Rb5PdAs2 (space group P63/mmc) by r²SCAN+rVV10 => unscreened plasma frequency 0.48 eV, Fermi velocity v_F (rms) 1.20 ×10⁵ m/s, bulk resistivity × electron mean free path 267 ×10⁻¹⁶ Ω m², ω_p,min 0.18 eV, Drude plasma energy (maximum over directions) 0.58 eV, ρλ product along the best axis 188 ×10⁻¹⁶ Ω m²
HfZrTiNi3PdAs4 (space group Pm) by r2SCAN meta-GGA => Fermi-level DOS projected onto Hf 5d orbitals (per eV per Hf atom) 0.17, Fermi-level DOS projected onto Zr 4d orbitals (per eV per Zr atom) 0.19, Fermi-level DOS projected onto Ti 3d orbitals (per eV per Ti atom) 0.40, Fermi-level DOS projected onto Ni 3d orbitals (per eV per Ni atom) 0.15, Fermi-level DOS projected onto Pd 4d orbitals (per eV per Pd atom) 0.057, Fermi-level DOS projected onto As 4s orbitals (per eV per As atom) 0.004
Cs2MgGeS4 (space group Fddd) by r²SCAN+rVV10 => E(VB) − E(VB−1) 0.00 eV
Ba1 H1 In1 Pb1 (space group P3m1, No. 156) by r²SCAN+rVV10 => average volume per atom 27.0 Å3/atom
As6 Ni1 P2 Ru3 (space group P2/m, No. 10) by HSE06 hybrid DFT => calculated VBM–CBM gap 0.00 eV
Mn2CrTi3(PO4)6 (space group R3) by r²SCAN+U => n(Mn 3d) per atom summed over filled states 5.1, mean energy of the filled manganese 3d states measured from the valence band edge -4.01 eV, n(Cr 3d) per atom summed over filled states 4.0, mean energy of the filled chromium 3d states measured from the valence band edge -4.02 eV, n(Ti 3d) per atom summed over filled states 1.9, mean energy of the filled titanium 3d states measured from the valence band edge -5.66 eV
Co5 Mn3 O16 (space group Cm, No. 8) by r²SCAN+U => shortest Co–O bond length 1.83 Å, shortest Mn–O bond length 1.87 Å
Ba2Pd6InSi (space group R-3m) by r2SCAN meta-GGA => EFG V_zz (Si) 5.16 ×10²¹ V/m², silicon electric field gradient (EFG) asymmetry parameter 0.00